Simulation summary

NbRhGe in F-43m, temperature: 300, grain: 20 / Boltzmann equation in PET-MAD, on a structure that the potential relaxed and DFT didn't / direction-averaged κL for 20 nm grains at 300 K from the phonon BTE with an MLIP: 7.91 W m-1 K-1
Be3Ni4Mn in P4/mmm, No. 123, (111) face / r²SCAN / surface energy per unit area: 2.66 J/m2
CeSbNTe2 in R-3m, No. 166 / r²SCAN / K0: 30 GPa
Cd5MgBa3As6 in I-4m2, No. 119 / HSEsol / calculated bandgap energy: 0.42 eV
BiDy3K4S8 in R-3m, No. 166 / Meep, on r²SCAN with the gap of HSE06 / wire-grid polarisation extinction ratio for 193 nm light: 25.8 dB / WGP transmittance at 193 nm: 29 %
CAsOF7 in Cm / r²SCAN+rVV10 / formation enthalpy: -2.04 eV atom⁻¹
CuAl4 in Cmmm / r²SCAN / energy width of the hyperbolic regime: 0.00 eV / chroma in the L*a*b* color space: 3 / CIE 1976 lightness (L*): 90 / a* (CIE 1976 L*a*b*): 0.00 / b*: -3 / plasma energy (minimum over polarisation directions): 7.70 eV
ZrNi3Y4O14 in R-3m, No. 166, (11-20) face, NM calculation / r²SCAN+U / work function: 4.82 eV
CoNi3CaO8 in R-3m, No. 166 / r²SCAN+U (remark: the magnetic order is undecided) / largest local moment: 0.53 μ_B / magnetization: 0.08 T / absolute spin polarisation at the Fermi level: 100 % / energy of the lowest non-ferromagnetic order relative to the ferromagnetic state: 1 meV per magnetic atom
Fe4TlLiO8 in F-43m, No. 216 / r²SCAN+U / formation enthalpy: -1.58 eV atom⁻¹
SrLiN2 in Amm2, No. 38 / a learned potential, on a structure that the potential relaxed and DFT didn't / MLIP-relaxed volume (no DFT relaxation): 13.01 Å^3/atom / MLFF formation energy E_form of the MLFF-optimised structure without DFT re-optimisation: -0.320 eV atom⁻¹ / ΔE_MLIP vs. competing phases (MLIP-relaxed, not DFT-relaxed): 163 meV per atom
Cs3Fe2AuAl2H12 in P-1, (130) surface, no spin / r²SCAN+rVV10 / surface energy per unit area: 0.20 J/m2
BeGeP2 in Pna21, (100) surface / r²SCAN / surface energy per unit area: 1.00 J/m2
half-Heusler BiNiSc, temperature: 300, bands: hse06, carriers: holes, doping: 19 / AMSET without the carriers' screening of phonons (r²SCAN's bands fitted to HSE06's, with spin-orbit coupling) / AMSET thermopower at 300 K for 10¹⁹ cm⁻³ hole doping: 256 uV/K / peak thermoelectric power factor (PF) for holes calculated with AMSET at 300 K: 36.8 μW/(cm K²) / doping-optimised p-type AMSET power factor along the most favourable axis at 300 K: 36.8 μW/(cm K²) / AMSET peak σS² along the most favorable axis divided by σS² along the least favorable axis at equal p-type doping and 300 K: 1.0 / maximum p-type thermoelectric figure of merit at 300 K (assumed κL): 0.67
VTiPb2O6 in I4mm, No. 107 / r²SCAN / largest local moment: 0.69 μ_B / magnetization: 0.00 T / energy of the lowest non-ferromagnetic order relative to the ferromagnetic state: -10 meV per magnetic atom
InSbS3 in Pnma, No. 62 / r²SCAN+rVV10 / volume per atom: 23.7 Å^3/atom
ZnIn2SnN4 in Pmn21 / r²SCAN / calculated density: 6.72 g/cm^3 / crystal binding energy relative to isolated atoms: 3.67 eV atom⁻¹
Ca3Ni2Ga3 in Cmcm / r²SCAN / imaginary part of the interband dielectric function averaged over 800–2500 nm: 41.6 / average 700–1350 nm optical absorption per particle volume for a small spherical nanoparticle in water: 5.7 μm² per μm³ / average 400–700 nm optical absorption per particle volume for a small spherical nanoparticle in water: 25.2 μm² per μm³
PdPtSe2 in R-3m / HSE06 / calculated density: 8.76 g/cm^3 / E_hull (compound itself excluded from the hull): 234 meV per atom
Ga2Cu2Se3S in C2, No. 5 / AMSET without the carriers' screening of phonons (r²SCAN's bands fitted to HSE06's, with spin-orbit coupling) / μe (n = 10¹⁹ cm⁻³, 600 K, AMSET): 187 cm²/Vs
ZnMgCu4Ge2O8 in P2/m, No. 10, temperature: 300 / r²SCAN / κL along c at 300 K (r2SCAN-BTE): 20.46 W m-1 K-1
boron subphosphide in R-3m, No. 166, temperature: 300, grain: 2, mass of: P, mass: 10.8 / Boltzmann equation in the hybrid HSE06, with P's mass set to 10.8 / average lattice thermal conductivity at 300 K from the Boltzmann transport equation (HSE06, mass of one element changed): 221.72 W m-1 K-1 / largest eigenvalue of the κl tensor at 300 K (Peierls–Boltzmann equation, HSE06, mass of one species rescaled): 222.83 W m-1 K-1 / lattice thermal conductivity along the least conductive direction at 300 K (BTE, HSE06, atomic mass of one element changed): 219.49 W m-1 K-1 / HSE06 BTE anisotropy factor of κ_lat (max/min over directions) at T = 300 K with the mass of one atomic species changed: 1.02 / directionally averaged lattice thermal conductivity of the isotopically pure crystal at 300 K from the Boltzmann transport equation using HSE06, with an altered atomic mass for one element: 271.16 W m-1 K-1 / mean relative phonon linewidth at 300 K (BTE, HSE06, one element's mass changed): 0.11 %
B9C2N9 in R3m, No. 160 / r²SCAN / K0: 396 GPa
BeSc4B3O2 in P-6m2, No. 187 / r²SCAN / shear modulus G: 136 GPa / Young's modulus: 322 GPa
AuBiO2 in Pnma, No. 62 / r²SCAN / calculated bandgap energy: 1.39 eV
CoZnS2 in Pmc2_1, No. 26 / Boltzmann equation in r²SCAN / relative coherence contribution to the lattice thermal conductivity at 300 K (BTE, r2SCAN): 0.35 % / r2SCAN Boltzmann-equation mean phonon linewidth relative to frequency at 300 K: 1.40 %
PbPtNb6 in Pm-3, No. 200 / r²SCAN / K0: 186 GPa
CdSb2 in P21/c, (100) surface / r²SCAN+rVV10 / surface energy per unit area: 0.34 J/m2
ZnAl2SiN4 in P21 / r²SCAN / net spin moment: 0.00 Bohr magnetons per atom
spinel cadmium indium selenide in Fd-3m, No. 227, (310) face / r²SCAN+rVV10 / surface energy per unit area: 0.53 J/m2
ZrSc2NaO2N2 in P6_3/mmc, No. 194 / r²SCAN+rVV10 / calculated density: 4.73 g/cm^3 / E_hull (compound itself excluded from the hull): 46 meV per atom / crystal binding energy relative to isolated atoms: 6.48 eV atom⁻¹
PtCu3Be4 in I4/mmm, (103) surface / r²SCAN / work function: 4.54 eV